Formula & Space group & System & Functional & Remark & Result \\
\hline
EuHO & R-3m & -4.5% biaxial strain in the (0001) plane, other dimensions held & DFT-PBEsol & - & max. atomic spin moment ms 6.016 Bohr magnetons; total energy per atom referenced to zero strain 49.92 meV per atom; mean in-plane stress σ∥ (positive = tensile) -15.02 GPa \\
AsCdMn₂N & Cmcm & - & DFT-HSE06 & - & max. atomic spin moment ms 3.604 Bohr magnetons \\
BaNNd & P4/nmm & - & DFT-HSE06 & - & max. atomic spin moment ms 3.007 Bohr magnetons \\
Li₃O₄U & I4/mmm & +3% uniaxial strain along [100], other dimensions held & DFT-r2SCAN & - & max. atomic spin moment ms 0.822 Bohr magnetons; total energy per atom referenced to zero strain 6.210 meV per atom; uniaxial stress (tension positive) 5.997 GPa \\
Cd₂ClI₅Mn & Cm & - & rVV10 & - & max. atomic spin moment ms 4.387 Bohr magnetons \\
F₆Ga₂MoNa & Fm-3m & - & DFT-r2SCAN & - & max. atomic spin moment ms 1.945 Bohr magnetons \\
GdGaO3 & R-3c & on the lattice of GdAlO3 & DFT-PBEsol & - & max. atomic spin moment ms 6.840 Bohr magnetons \\
Hf2V2CN3 & Pmm2 & - & DFT-PBEsol & doubtful: two programs disagree under PBEsol & max. atomic spin moment ms 0.734 Bohr magnetons \\
Ge₂I₆Mn & C2/m & - & SCAN+rVV10 & - & max. atomic spin moment ms 4.469 Bohr magnetons \\
AuCoNa₂O₄ & Cm & - & DFT-r2SCAN & - & max. atomic spin moment ms 1.623 Bohr magnetons \\
SrCoF6 & R-3m & - & mBEEF & - & max. atomic spin moment ms 3.398 Bohr magnetons \\
CaF₆InV & P312 & - & DFT-r2SCAN & - & max. atomic spin moment ms 1.649 Bohr magnetons \\
BaBr₆Cs₂Mn & P-3m1 & on the lattice of Cs2SrMnBr6 & MGGAC & - & max. atomic spin moment ms 4.581 Bohr magnetons \\
Cl₄O₄Sc₃V & Fmm2 & - & r²SCAN+D3(BJ) & - & max. atomic spin moment ms 1.633 Bohr magnetons \\
MoO₃Y & Pnma & +2.4% uniaxial strain along [001] & r²SCAN+D3(BJ)-ATM & not the ground state & max. atomic spin moment ms 1.912 Bohr magnetons \\
Mg₃O₄V & P2/c & -3.6% biaxial strain in the (100) plane, other dimensions held & r²SCAN+rVV10 & - & max. atomic spin moment ms 2.180 Bohr magnetons; total energy per atom referenced to zero strain 35.15 meV per atom; mean in-plane stress σ∥ (positive = tensile) -18.02 GPa \\
AgCuF₆ & R-3 & +2.4% biaxial strain in the (11-20) plane, other dimensions held & TASK & - & max. atomic spin moment ms 0.904 Bohr magnetons \\
F₆LiMoRb₂ & Fm-3m & on the lattice of K2LiMoF6 & HISS & - & max. atomic spin moment ms 1.996 Bohr magnetons \\
NiO₃Pt & R-3 & - & LAK & - & max. atomic spin moment ms 1.650 Bohr magnetons \\
RbNiAsF6 & P3 & on the lattice of RbNiSbF6 & DFT (LDA) & - & max. atomic spin moment ms 1.644 Bohr magnetons \\
Rb2MnI4 & I4/mmm & -1.5% biaxial strain in the (001) plane & optB86b-vdW+U & - & max. atomic spin moment ms 4.578 Bohr magnetons \\
Ni₄YbZn & F-43m & on the lattice of YbNi4Au & DFT-r2SCAN & 4f moments left out & max. atomic spin moment ms 0.397 Bohr magnetons \\
S₄Se₂V₂Zr & P-3m1 & -2.25% biaxial strain in the (0001) plane & HISS & - & max. atomic spin moment ms 1.724 Bohr magnetons \\
Mg₂MoO₈Sc₂W & C2/m & at 10 GPa & DFT-PBEsol & not the ground state & max. atomic spin moment ms 0.708 Bohr magnetons \\